[r2SCAN on HSE06 geometries] monoclinic Ga2O3, Au_Ga center, charge -1, spin 1/2, on the Ga site with 6 O at a mean 2.00 Å, about C1 symmetry, nucleus: O with 3 Ga at 1.85 to 2.08 Å and 1 Au at 2.17 Å, 2.17 Å from the atom with the most spin (remark: in a test radical the isotropic part was over 25% off the all-electron value): ¹⁷O isotropic hyperfine coupling constant = -66.0 MHz, anisotropic part b of the ¹⁷O hyperfine interaction (A∥ = a_iso + 2b) = -18.3 MHz
[harmonic transition-state theory on RPBE//rev-vdW-DF2] CH3CH2OH* → CH2CH2OH* + H* on Rh(111) already carrying 9.9 × 10¹⁴ F adatoms/cm², 1.01 nm² cell (remark: any barrier to entering the layer is left out): log10 γ (reaction probability per gas-phase collision with the surface, no blocking by the layer, 300 °C) = -10.7
[r2SCAN on r2SCAN+rVV10 geometries] hydroxylated (0001) surface of α-Al2O3 with a bridging OH density of 15.3 nm⁻², adsorbed product of the step O-AlMe(OiPr)* + O3 → O-AlMe(OCMe2-OOOH)* (earlier: AlMe2(OiPr) monomer binds at O-H and loses Me as CH4), coverage 0.73 per nm² (remark: the product may have lower forms): ΔVL on adsorption with respect to the adsorbate-free substrate = 0.98 eV
[RPBE] bcc W Σ5 (210)[001] symmetrical tilt grain boundary containing N, 1.11 solute atoms per nm² (remark: the same calculation in r2SCAN missed its lab check): min. E_seg, E(most stable segregation site) − E(most stable site in bulk W) = -2.76 eV
[DD-r2SCAN] ferroelectric orthorhombic HfO2, nearest-neighbor Al_Hf–Ta_Hf pair, in its lowest form at each charge (remark: not checked against measurements): transition level ε(0/+) measured from the VBM = 1.33 eV, pressure dependence of the (+1/0) level above EV, d(ET − EV)/dP = -3 meV/GPa, ∂(E_CBM − ε(+1/0))/∂P = 15 meV/GPa
[r2SCAN on r2SCAN+rVV10 geometries] hydroxylated anatase TiO2(001) slab with 4.7 terminally bound OH per nm² of surface, adsorbed product of the step O-H* + O-Ti(NEt2)3* → (O)2Ti(NEt2)2* + HNEt2 (earlier: Ti(NEt2)4 binds at O-H and loses NEt2 as HNEt2), coverage 0.78 per nm² (remark: the real surface's full reconstruction is left out; the product may have lower forms): ΔVL on adsorption with respect to the adsorbate-free substrate = -0.95 eV
[r2SCAN+rVV10] Si(111) covered by 1 ML Cl (one per top Si atom), etch step F2(g) → F (on its neighbour Si) + F (on the site's own Si), with the surface's Si-Si and Si-Si (the named bond) parted, and Si-Cl formed (the first reaction of F2 near the Si-Si back bond of (*Si)2SiCl2; once the site has reacted with 1 Cl2), 1.15 nm² cell (remark: not checked against measurements; an adsorbed atom starts beneath the surface; includes the strain of a crowded layer): initial-state adsorption energy E_ads (negative values indicate binding) = -0.12 eV, energy change from the separated reactants to the product = -7.67 eV
[r2SCAN-D4/SMD//B3LYP-D4 with no outer waters] reaction [Al(C2H4NO2)(H2O)4]²⁺ + C2H4NO2⁻ ⇌ [Al(C2H4NO2)2(H2O)2]⁺ + 2 H2O in aqueous solution, ligand, in any protonation state: glycinate (remark: the same calculation in ωB97M-V/SMD missed its lab check; the method's mean absolute error on like measurements is 10.1 log units): base-10 logarithm of the binding constant K at 25 °C = 16.9
[r2SCAN+rVV10 on r2SCAN geometries] molybdenum (110) (clean starting surface, added hydrogen coverage 28.6 nm⁻²), recoil ejection of H from the surface, kick along the outward normal to the H atom, which has 1 H-Mo bond to the surface and is outermost, 0.84 nm² cell at 0 K (remark: the same calculation in r2SCAN missed its lab check on differences between elements' cohesive energies): unrelaxed binding energy of H (cost of removal as a neutral atom, all atoms fixed) = 2.75 eV
[PBEsol on r2SCAN geometries] hexagonal NbSi2 (P6_222, #180), vanadium replacing Nb (remark: not checked against measurements): defect formation energy of dissolved V, chemical potentials fixed by bulk V and bulk Nb = 0.47 eV
[r²SCAN] an extra P atom in amorphous W2C, relaxed from the largest voids, mean over sites (remark: a learned potential made the glass): net atomic charge of P from Bader analysis, saddle point of the easiest hop = -0.69 e, VB(P) at the TS of the lowest-Ea hop = 14.3 Å3, magnetic moment of P at the saddle point of the lowest-barrier hop = 0 μ_B, first-neighbor distance of P at the saddle of the hop with the lowest activation energy = 2.12 Å
[rev-vdW-DF2] α-cristobalite SiO2(101) surface with 4.9 single silanol groups per nm², band of the O-H stretch of OH bonded to Si (one mode per cell) at the reacting site before the step O-SiMe3* + AlMe3 → O-AlMe2* + SiMe4 (earlier: SiMe3(NMe2) binds at O-H and loses NMe2 as HNMe2), 1.6 nm² cell (remark: not checked against measurements): infrared intensity per cell for polarization perpendicular to the surface = 30 km/mol
[r²SCAN] a-InGaO (In:Ga = 1:2), Ga atom (bonded to 5 O; to 4 O without the defect; 3.91 Å from the defect) at interstitial H (charge -1; as H on metal; nearest metals Ga at 1.7 Å, In at 1.9 Å, Ga at 3.0 Å, Ga at 3.3 Å and In at 3.3 Å) (remark: such values missed their lab check; a learned potential made the glass; usually not the lowest form at this charge): nuclear quadrupole coupling constant C_Q of ⁷¹Ga = -21.6 MHz, quadrupole asymmetry parameter η = 0.74
[r²SCAN] a-GaZnO (Ga:Zn = 5:1), O atom (bonded to 4 Ga; to 3 Ga without the defect; 2.91 Å from the defect) at an O vacancy (charge 0; the missing O was bonded to 3 Ga; nearest metals Ga at 1.5 Å, Ga at 1.6 Å, Ga at 2.3 Å, Ga at 3.4 Å and Ga at 3.4 Å) (remark: not checked against measurements; a learned potential made the glass; with the core hole its sign may differ): initial-state O 1s core-level binding energy shift relative to the O average in the defect-free film = 0.24 eV, initial-state O 1s core-level shift (CLS) from the same atom's binding energy in the pristine structure = -0.01 eV
[rev-vdW-DF2//r2SCAN+rVV10] bulk MgF2 (P42/mnm), etch reaction MgF2(s) + 2 CF3COOH(g) → Mg(CF3COO)2(g) + 2 HF(g) (remark: only r2SCAN+rVV10 has a lab check's verdict): ΔE_overall per atom removed = 3.04 eV
[r2SCAN+rVV10] MgCl2(10-14), ligand transfer Cl* + CF3COOH → CF3COO* + HCl, which hands CF3COO to a top Mg atom (originally bonded to 5 Cl), 1.56 nm² cell: length of the newly formed O-Mg bond in the product = 1.95 Å
[r2SCAN ΔSCF on r2SCAN+rVV10 geometries] bare (100)-oriented germanium surface with asymmetric dimers in a primitive (2×2) pattern, surface Ge atom (bonded to 3 Ge, and to Cl of the adsorbate; 0.6 Å below the adsorbate-free surface's top heavy atom; one of 4 alike) beside intact adsorbed MoOCl4, coverage 0.78 per nm² (remark: its lab check passed, but had no case like this; a 3p hole stands in for the 3d one; at best metastable, as a reacted form is lower): Ge 3d5/2 binding energy (referenced to the vacuum level of the adsorbate-free surface, calibrated to one measured line) = 34.27 eV, ΔEB(Ge 3d5/2) relative to the substrate line = 0.47 eV, initial-state component of the Ge 3d5/2 binding energy shift with respect to the substrate line = 0.41 eV, Ge 3d5/2 final-state shift vs. the substrate line = 0.06 eV
[r²SCAN] a-GaZnO (Ga:Zn = 1:5), Zn atom (bonded to 4 O; 3.84 Å from the defect) (the higher in shift of 2 such) at an O vacancy holding one H (charge -1; as H on metal; the missing O was bonded to 1 Ga and 2 Zn; nearest metals Ga at 1.5 Å, Zn at 1.5 Å, Zn at 1.9 Å, Zn at 3.1 Å and Zn at 3.2 Å) (remark: not checked against measurements; a learned potential made the glass; it may ionize in a larger cell; metals trap two of the electrons, and in HSE06 such forms are almost never as stable as charge +1; without the cell's charged background, about 0.2 eV higher per unit of positive charge; with the core hole its sign may differ): initial-state Zn 1s core-level binding energy shift relative to the Zn average in the defect-free film = -0.19 eV, initial-state Zn 1s core-level shift (CLS) from the same atom's binding energy in the pristine structure = -0.17 eV
[r²SCAN] O vacancy with added 2 H near the interface of SiO2 on Si(001) (model 3), 0.4 Å into the amorphous SiO2 from interface 1 (remark: one site in one model; shallow levels aren't counted): thermodynamically stable charge state across the entire band gap of Si = 0.00 e
[RPBE ΔSCF on r2SCAN+rVV10 geometries] clean Pt(111) surface, surface Pt atom (bonded to 9 Pt, and to N and Ti of the adsorbate; 0.2 Å above the adsorbate-free surface's top heavy atom; one of 2 alike) beside the adsorbed product of the step Ti(NMe2)4 → Ti(NMe2)3* + NMe2*, coverage 0.94 per nm² (remark: its lab check passed, but had no case like this; the program warned about the relaxation's electronic state; the product may have lower forms): Pt 4f7/2 core-level binding energy relative to EF (calibrated against one experimental peak) = 71.36 eV, ΔEB(Pt 4f7/2) relative to the substrate line = 0.30 eV
[rev-vdW-DF2] Al(CH3)BrCl at Al-terminated ZrAl3(110) (D0₂₃ phase) (remark: this method missed its lab check): energy of adsorption (negative = exothermic) = -1.99 eV, ΔE_form, energy zero set by solid Al and HBr, CH4, HCl and H2 gases = -3.51 eV
[HSE06 ΔSCF] N-incorporated SiO2 on 4H-SiC(11-20), Si atom (bonded to 1 N at 1.75 Å and 3 C at 1.85 to 1.96 Å; 3.0 Å from the defect's centre; 2.2 Å into the 4H-SiC from the interface) at interstitial H (charge +1; 4.8 Å into the 4H-SiC from the interface) in a stack (remark: atoms' shifts narrowly missed their lab check; one small model of the interface; the frozen core made Si's shifts 12% too large in test molecules): ΔBE (Si 2p, same atom, with defect minus without) = 1.15 eV
[HSE06] zincblende GaAs, O_As center, net spin 0 μB at charge +1 and 1 μB at charge 0 (remark: one charge is never the lowest (negative U)): mass-weighted lattice relaxation ΔQ between the +1 and 0 charge states = 4.60 amu^½ Å, peak atomic displacement for the +1/0 charge-state pair = 0.51 Å
[rev-vdW-DF2//r2SCAN+rVV10] initially unpassivated palladium (100) surface with chlorine adsorbed to an areal density of 3.3 atoms/nm², reaction Cl(g) → Cl(surface), 1.21 nm² cell (remark: r2SCAN+rVV10 missed its lab check; its electronic state is in doubt; r2SCAN+rVV10's magnetism here may be an artefact): coverage-averaged reaction energy, 0 → this coverage = -3.47 eV